Simulation summary

When P substituting for O (next to 6 Mg) in Mg5ZnO6 (C2/m) (1 in 12) is calculated with DFT-PBE (remark: doubtful: the moment doesn't fit the electron count, so bands are partly filled on this k-mesh), the theoretical widest gap in the density of states around E$_{F}$ is 1.052 eV and the theoretical energy gap between occupied and unoccupied states is 0.000 eV.
When BaSr4O5 (Immm) is calculated with DFT-PBEsol, the formation enthalpy is -2.8 eV per atom.
When substitutional Sb on the Ge site (SbGe) in ZnGeO$_{3}$ ilmenite (1 in every 8 substituted) is calculated with PBEsol+D3, the theoretical widest gap in the density of states around E$_{F}$ is 1.686 eV and the theoretical energy gap between occupied and unoccupied states is 0.000 eV.
We ran DFT-PBEsol on Co2PdNi (Pmmm) and found that its formation enthalpy is 0.1 eV per atom.
When a (11-20)-oriented surface of CoNiCu (P3m1, trigonal) (4.9 Å thick film) is calculated with DFT-PBEsol, the density of states within about 0.2 eV of the Fermi energy is 1.170 states/eV per atom, the spin polarization around the Fermi energy is -69.13 % and the maximum atom-resolved spin moment is 1.847 μ_B.
We ran WC on W$_{2}$CrMoO$_{12}$ (Pmm2, orthorhombic) and found that its maximum zone-centre phonon frequency ω$_{max}$ of the modelled cell is 1061 cm⁻¹.
When TaNb$_{2}$CN$_{2}$ (Imm2, orthorhombic) (+1.5% biaxial strain in the (001) plane, indexed on the ordered cell) is calculated with DFT-r2SCAN, the density of states within about 0.4 eV of the Fermi energy is 0.315 states/eV per atom.
We ran DFT-r2SCAN on SnGe$_{2}$CSi$_{8}$ (Cm, monoclinic) (remark: doubtful: the cell and its end members may not have kept one structure) and found that its enthalpy of mixing ΔH$_{mix}$ from the P1 end members SnGe$_{3}$Si$_{8}$ and SnC$_{3}$Si$_{8}$ is 91.81 meV atom⁻¹.